DFT results

La326 [I4/mmm, tetragonal]; DFT (PBEsol); average DOS within approximately ±0.4 eV of the Fermi level 0.472 states/eV per atom